compound & case & theory & remark & quadrupole coupling C_Q of ¹¹⁵In [MHz] \\
\hline
InGaZnO₄ in a low-density amorphous state at 4.75 g/cm³ & In atom (bonded to 6 O; 3.62 Å from the defect) at an O vacancy holding one H (charge +1; as H on metal; the missing O was bonded to 1 In, 1 Ga and 2 Zn; nearest metals Zn at 1.7 Å, Zn at 1.9 Å, Ga at 2.2 Å, In at 2.5 Å and Zn at 3.1 Å) & HSE06 on r2SCAN geometries & such values missed their lab check, which had only other elements; a learned potential made the glass; the sign means little, as η is near 1 & -187 \\
amorphous In-Ga-Zn oxide (In:Ga:Zn = 2:1:2) & In atom (bonded to 5 O and 1 H; to 6 O without the defect; 2.30 Å from the defect) at an O vacancy holding two H (charge +2; as one H on metal and a hydroxyl; the missing O was bonded to 3 In and 1 Ga; nearest metals Ga at 1.8 Å, In at 2.3 Å, In at 2.5 Å, In at 2.5 Å and Ga at 3.6 Å) & LAK on r2SCAN geometries & such values missed their lab check, which had only other elements; a learned potential made the glass & 99 \\
amorphous In-Ga-Zn oxide (In:Ga:Zn = 4:1:1) & In atom (bonded to 6 O at 2.08 to 2.30 Å), defect-free, quenched sample 1 & LAK on r2SCAN geometries & such values missed their lab check, which had only other elements; a learned potential made the glass & -193 \\
In-Ga-Zn oxide (amorphous, 10:1:1 metal atomic ratio) & In atom (bonded to 5 O and 1 H; to 5 O without the defect; 1.95 Å from the defect) at an O vacancy holding two H (charge 0; as two H on metals; the missing O was bonded to 3 In and 1 Zn; nearest metals In at 2.1 Å, In at 2.2 Å, Zn at 2.3 Å, In at 3.1 Å and In at 3.2 Å) & LAK on r2SCAN geometries & such values missed their lab check, which had only other elements; a learned potential made the glass & -183 \\